Calculated properties

compound	case	functional	remark	log10 of the reactive sticking probability at 250 °C
clean TiN(100)	reaction [CH3O]* + Ru(EtCp)2 → EtCp* + [CH3O]Ru(EtCp) (Ru(EtCp)2 = bis(ethylcyclopentadienyl)ruthenium) at a full inhibitor layer of trimethoxy(phenyl)silane (bound by SiPh(OMe)3 → SiC8H11O2* + CH3O*; 1.1 per nm²), 1.78 nm² cell, gas at 10 Pa	transition-state theory on optB88-vdW//r²SCAN+rVV10	not checked against measurements; no saddle was found; the products lie above the transition state; with estimated vibrations	-33.0